Computed values

compound & system & method & remark & smallest-magnitude principal value of the ⁵⁵Mn hyperfine tensor [MHz] & principal value of A(⁵⁵Mn) with the second-largest magnitude [MHz] & ⁵⁵Mn hyperfine matrix eigenvalue with the largest absolute value [MHz] & core contribution to the isotropic hyperfine coupling A$_{iso}$(⁵⁵Mn) [MHz] \\
\hline
gallium(III) nitride (GaN) & Mn–B complex ($\mathrm{Mn_{Ga}}$–$\mathrm{B_{Ga}}$), charge -1, spin 5/2, about C1 symmetry, nucleus: Mn with 4 N at 2.07 to 2.12 Å, part of the defect and with the most spin & DFT-HSE06 & transition-metal guests' couplings missed their lab check; the orbital term is left out, and may be large & -105 & -106 & -107 & -225 \\